compound & symmetry & theory & result \\
\hline
Mg$_{3}$GeO & Imma, #74 & DFT-PBEsol & average DOS within approximately ±0.4 eV of the Fermi level 0.096 states/eV per atom; frequency of the highest optical mode at Γ in the computed cell 459.1 cm⁻¹ \\
In5Ga2Sb7 & R3m & DFT (LDA) & average DOS within approximately ±0.4 eV of the Fermi level 0.072 states/eV per atom \\
HfZr$_{5}$As$_{8}$ & I$\bar{4}$, #82 & r²SCAN+SOC & average DOS within approximately ±0.4 eV of the Fermi level 0.202 states/eV per atom; ΔH$_{mix}$ relative to Hf$_{3}$As$_{4}$ (I$\bar{4}$3d) and Zr$_{3}$As$_{4}$ (I$\bar{4}$3d) -0.020 meV atom⁻¹ \\
W$_{3}$TiSe$_{4}$Te$_{4}$ & Pmm2, #25 & HSEsol & average DOS within approximately ±0.4 eV of the Fermi level 0.234 states/eV per atom \\